Simulation summary

Calculations on a (010)-oriented surface of CaAg2GeF8 (Cmmm, #65) (3.8-Å-thick slab) with HISS (remark: doubtful: it includes the strain energy of another functional's geometry) yield a surface energy of 0.07 J/m^2.
Calculations on a Co atom occupying a Ge lattice site in monoclinic In2Ge2O7 (site fraction 1/8) with r2SCAN+rVV10 yield a calculated largest spacing between adjacent energy levels near the Fermi level of 1.425 eV and a calculated energy separation between the highest filled and lowest empty states of 1.425 eV. When undoped In2Ge2O7 (C2/m) is measured, the band gap is 4.43 eV.